Computed values

tetragonal Cd2SnGeP4 (I-4, No. 82), (1 0 3) facet by r2SCAN -> specific surface energy 0.75 J m⁻²
GaZr2NS2 (P-3m1) by r2SCAN -> average volume per atom 17.2 Å³ per atom
monoclinic CsSi3P3 (C2/m, No. 12), (1 0 0) facet by r2SCAN+rVV10 -> specific surface energy 0.36 J m⁻²
cubic LiIn5Se4S4 (F-43m, No. 216) by r2SCANh -> computed lowest direct bandgap 1.08 eV, crystallographic density D_x 5.10 g/cm^3, formation energy ΔE_cp relative to the most competing phases 33 meV per atom
Ni2Se (P4/nmm) by revTPSS -> average volume per atom 12.7 Å³ per atom
tetragonal Mn3B (P42/n, No. 86), (1 2 0) facet by r2SCAN -> specific surface energy 2.22 J m⁻²
calcio-olivine (Ca2SiO4) by PBE0 -> heat of formation -3.19 eV atom⁻¹ [lab value: formation enthalpy -2253 kJ/mol (γ, 298 K)]
orthorhombic Li4Cu2AsP (Pmn21, No. 31) by DD-r2SCANH with spin-orbit coupling -> computed energy band gap 1.15 eV
monoclinic Y4MnS7 (Cm, No. 8) by r2SCAN -> shear modulus of elasticity 37 GPa, E-modulus 96 GPa
tetragonal RbZnSb (P4/nmm, No. 129) by r2SCAN+rVV10 -> heat of formation -0.44 eV atom⁻¹
orthorhombic YAu3Zn2 (Pmmn, No. 59), (0 1 2) facet by the study of adsorption in HSE06 (starting from r2SCAN's structures) -> hybrid-DFT (HSE06) adsorption energy for *H -0.32 eV, ΔE_ads(CO) at the HSE06 level -0.58 eV, ΔE_ads(H) − ΔE_ads(CO) (HSE06) 0.26 eV
trigonal AuRh2S4 (P-3m1, No. 164) by r2SCAN+rVV10 -> net magnetization 0.00 μ_B/atom